{"compound": "cubic Zn2AgPd", "space_group": "#225", "method": "r²SCAN+SOC", "electronic density of states near the Fermi level (within about 0.4 eV) [states/eV per atom]": 0.297}
{"compound": "VO2", "space_group": "I4/m", "system": "(100) surface, 10.0 Å film", "method": "HSE03", "remark": "doubtful", "calculated energy gap [eV]": 0.69, "experimental value": "bulk VO2 (phase not stated): band gap = 0.67 eV (semiconducting state, below transition)"}
{"compound": "GaAl2P2Sb", "space_group": "Cm", "method": "TASK", "calculated largest energy gap near the Fermi level [eV]": 1.539, "calculated energy gap between occupied and unoccupied states [eV]": 1.539}
{"compound": "monoclinic MoTiZr2Se8", "space_group": "#12", "method": "OFR2", "remark": "doubtful: it includes the strain energy of another functional's geometry", "formation energy from the elements [eV atom⁻¹]": -1.11}
{"compound": "cubic GaCu2Zr", "space_group": "#225", "method": "PBEsol", "volume per atom [Å³ per atom]": 14.5}
{"compound": "hexagonal CoW", "space_group": "#194", "system": "Ir_{Co} defect, 1 out of 18", "method": "PBEsol", "substitution energy E_sub [eV]": 0.04}
{"compound": "orthorhombic Ag2Na4PSb", "space_group": "#38", "system": "Si_{Sb} defect, 1 out of 4", "method": "HSE06", "remark": "doubtful: it includes the strain energy of another functional's geometry", "substitution energy E_sub [eV]": 2.28}
{"compound": "(11-20)-oriented trigonal Zn2MgSrGe2 surface", "space_group": "#164", "system": "thickness t = 8.6 Å", "method": "PBEsol", "work function [eV]": 3.33}
{"compound": "orthorhombic ZnPt3Ba2Si4", "space_group": "#21", "method": "r²SCAN+SOC", "electronic density of states near the Fermi level (within about 0.4 eV) [states/eV per atom]": 0.454}
{"compound": "trigonal TiHf2S2Se4", "space_group": "#164", "system": "neutral Ti_{Hf} defect, relative to the pure elements, supercell of 36 atoms", "method": "r²SCAN+D3(BJ)", "formation energy E_f [eV]": 0.73}
{"compound": "NbCoTe2", "space_group": "P3m1", "system": "sheet, 1 layer", "method": "rVV10", "remark": "doubtful", "valence band maximum below the vacuum level [eV]": 4.92}
{"compound": "D019 InNi3", "system": "Ag_{Ni} defect, 8.33% Ag-doped", "method": "r2SCAN", "remark": "doubtful", "net magnetic moment of the simulation cell (spin only) [μB]": 2.638}
{"compound": "(110)-oriented ε-dititanium nitride surface", "space_group": "#136", "system": "thickness t = 3.5 Å", "method": "HSE06", "remark": "doubtful: it includes the strain energy of another functional's geometry", "E_surf [J m⁻²]": 2.61}
{"compound": "monoclinic gallium(I) chloride", "space_group": "#12", "system": "atomically thin sheet, number of layers: 4", "method": "MS0", "valence band maximum below the vacuum level [eV]": 4.86}
{"compound": "tetragonal BiCu2O4", "space_group": "#88", "method": "HSE06", "remark": "doubtful: it includes the strain energy of another functional's geometry", "formation energy from the elements [eV atom⁻¹]": -0.70}
{"compound": "trigonal Sn2AuZr6", "space_group": "#157", "system": "neutral Sn_{Zr} defect (4-fold site), relative to the pure elements, supercell of 27 atoms", "method": "LDA", "remark": "doubtful: it includes the strain energy of another functional's geometry", "formation energy E_f [eV]": 0.01}